Calculated properties

According to DFT (r2SCAN), orthorhombic Ga3PdBa3 (Cmcm) has a real part of the dielectric function at 633 nm of 2.3 and an imaginary part of the dielectric constant at a wavelength of 633 nm of 15.
At the r2SCAN+rVV10 level, cubic ZrAg3Te4 (P-43m) shows a real part of the dielectric function at 633 nm of 6.9 and an imaginary part of the dielectric constant at a wavelength of 633 nm of 0.18.
According to DFT (r2SCAN), CuGaAl2 (Cmcm) has a real part of the dielectric function at 633 nm of -33 and an imaginary part of the dielectric constant at a wavelength of 633 nm of 35.
At the DFT (r2SCAN) level, tetragonal PdCuOSe (P4/nmm) shows a real part of the dielectric function at 633 nm of 2.4 and an imaginary part of the dielectric constant at a wavelength of 633 nm of 15.